With PBEsol on r²SCAN+rVV10 geometries, we obtain for a free-standing (111) film of 5 cation layers cut from polar orthorhombic (Pca21) HfO2 (polar axis c, with 1 × (Cl⁻ added on the positive face and H⁺ added on the negative face) per 45 Å² cell) (remark: not checked against measurements) a γ_surf (mean of both faces, relative to the crystal and free HCl at 0 K) of 0.95 J/m², a ΔE vs. bulk m-phase (P21/c) and free HCl at 0 K of 326.4 meV per cation, a total energy of the corresponding bulk phase relative to the bulk m-phase (P21/c) of 60.0 meV per cation and a reaction energy ΔE per +/− charge pair deposited on the surfaces of the adsorbate-free slab, with HCl as reactant (negative if downhill) of -2.645 eV. Calculations on a free-standing (110) slab of polar orthorhombic (Pca21) Hf0.5Zr0.5O2 with 5 cation layers (adsorbate-free, polar along c, Hf and Zr ordered in alternate layers) with HSE06 on r²SCAN+rVV10 geometries (remark: not checked against measurements) yield a γ_surf (mean of both faces) of 1.69 J/m², a ΔE vs. bulk monoclinic (P21/c) of 843.2 meV per cation, a total energy of the corresponding bulk phase relative to the bulk m-phase (P21/c) of 67.1 meV per cation and a vacuum-level difference ΔE_vac between the two sides (absolute value) of 0.28 eV. With PBEsol on r²SCAN+rVV10 geometries, we obtain for a free-standing (011) film of 8 cation layers cut from polar orthorhombic (Pca21) ZrO2 (polar axis c, with 1 H2O taken up on each face and 1 × (H⁺ taken off on the positive face and H⁺ added on the negative face) per 38 Å² cell) (remark: not checked against measurements) a γ_surf (mean of both faces, relative to the crystal and free H2O at 0 K) of 0.72 J/m², a ΔE vs. bulk m-phase (P21/c) and free H2O at 0 K of 265.8 meV per cation and a total energy of the corresponding bulk phase relative to the bulk m-phase (P21/c) of 52.3 meV per cation.